Calculated properties

formula; symmetry; functional; result
YPdCuZn; R3m; DFT (r2SCAN); "n(Zn 3d) per atom summed over filled states 10; band center ε_3d − EF of occupied Zn states -7.43 eV"
Ba2ErBiO6; C2/m; DFT (r2SCAN); "n(Ba 5p) per atom summed over filled states 5.9; occupied Ba 5p band center relative to the valence band maximum -10.46 eV; n(Er 5d) per atom summed over filled states 1.4; occupied Er 5d band center relative to the valence band maximum -2.13 eV; n(Bi 6s) per atom summed over filled states 0.9; occupied Bi 6s band center relative to the valence band maximum -8.17 eV"
Hf3MoMn8; P1; DFT (r2SCAN); "n(Hf 5d) per atom summed over filled states 3.2; band center ε_5d − EF of occupied Hf states -2.06 eV; n(Mo 4d) per atom summed over filled states 5.5; band center ε_4d − EF of occupied Mo states -1.77 eV; n(Mn 3d) per atom summed over filled states 5.7; band center ε_3d − EF of occupied Mn states -2.83 eV"
CaV(PO4)2; C2/m; r2SCAN+U; "n(V 3d) per atom summed over filled states 2.9; occupied V 3d band center relative to the valence band maximum -3.33 eV; n(P 3p) per atom summed over filled states 1.0; occupied P 3p band center relative to the valence band maximum -5.58 eV; n(O 2p) per atom summed over filled states 5.0; occupied O 2p band center relative to the valence band maximum -3.40 eV"
VSiF6; R-3; r2SCAN+U; "n(V 3d) per atom summed over filled states 3.4; occupied V 3d band center relative to the valence band maximum -0.53 eV; n(Si 3p) per atom summed over filled states 0.6; occupied Si 3p band center relative to the valence band maximum -8.97 eV; n(F 2p) per atom summed over filled states 5.6; occupied F 2p band center relative to the valence band maximum -6.65 eV"
Ti5PdPt4; P4/mmm; DFT (r2SCAN); "n(Ti 3d) per atom summed over filled states 2.8; band center ε_3d − EF of occupied Ti states -2.09 eV; n(Pd 4d) per atom summed over filled states 9.2; band center ε_4d − EF of occupied Pd states -3.79 eV; n(Pt 5d) per atom summed over filled states 8.9; band center ε_5d − EF of occupied Pt states -4.21 eV"
K4TeO5; I4; DFT (r2SCAN); "n(K 3p) per atom summed over filled states 6.0; occupied K 3p band center relative to the valence band maximum -12.32 eV; n(Te 5s) per atom summed over filled states 0.7; occupied Te 5s band center relative to the valence band maximum -8.55 eV; n(Te 5p) per atom summed over filled states 1.4; occupied Te 5p band center relative to the valence band maximum -4.45 eV"
Ba2Pd5Ga4; Fmmm; DFT (r2SCAN); "n(Ga 4p) per atom summed over filled states 2.2; band center ε_4p − EF of occupied Ga states -2.81 eV"
Zn3Ga2Sn; C2/m; DFT (r2SCAN); "n(Sn 5s) per atom summed over filled states 1.5; band center ε_5s − EF of occupied Sn states -6.67 eV; n(Sn 5p) per atom summed over filled states 2.2; band center ε_5p − EF of occupied Sn states -3.46 eV"
PtSe; P42/mmc; DFT (r2SCAN); "n(Pt 5d) per atom summed over filled states 8.8; occupied Pt 5d band center relative to the valence band maximum -2.50 eV; n(Se 4p) per atom summed over filled states 4.3; occupied Se 4p band center relative to the valence band maximum -4.13 eV"
LiAgSnCl6; P-31c; DFT (r2SCAN); "n(Ag 4d) per atom summed over filled states 9.9; occupied Ag 4d band center relative to the valence band maximum -1.46 eV; n(Sn 5s) per atom summed over filled states 1.1; occupied Sn 5s band center relative to the valence band maximum -8.42 eV; n(Sn 5p) per atom summed over filled states 1.7; n(Cl 3p) per atom summed over filled states 5.5"
Y2Mn3Al; R-3m; DFT (r2SCAN); "n(Y 4d) per atom summed over filled states 2.3; band center ε_4d − EF of occupied Y states -1.59 eV; n(Mn 3d) per atom summed over filled states 5.5; band center ε_3d − EF of occupied Mn states -3.28 eV; n(Al 3p) per atom summed over filled states 2.8; band center ε_3p − EF of occupied Al states -2.39 eV"
Y8Al; I4/mmm; DFT (r2SCAN); "n(Y 4d) per atom summed over filled states 2.0; band center ε_4d − EF of occupied Y states -0.98 eV; n(Al 3p) per atom summed over filled states 2.5; band center ε_3p − EF of occupied Al states -1.51 eV"
K2RhN2; P-3m1; DFT (r2SCAN); "n(K 3p) per atom summed over filled states 6.0; band center ε_3p − EF of occupied K states -16.00 eV; n(Rh 4d) per atom summed over filled states 8.1; band center ε_4d − EF of occupied Rh states -2.34 eV; n(N 2p) per atom summed over filled states 3.4; band center ε_2p − EF of occupied N states -6.80 eV"
C12H21NO; P-1; r2SCAN+rVV10; "n(C 2p) per atom summed over filled states 3.0; occupied C 2p band center relative to the valence band maximum -3.99 eV; n(H 1s) per atom summed over filled states 0.7; occupied H 1s band center relative to the valence band maximum -4.44 eV; n(O 2p) per atom summed over filled states 4.8; occupied O 2p band center relative to the valence band maximum -2.80 eV"
Cs2RbTl3Br6; C2/m; r2SCAN+rVV10; "n(Tl 6p) per atom summed over filled states 0.8; n(Br 4p) per atom summed over filled states 5.6; occupied Br 4p band center relative to the valence band maximum -1.21 eV"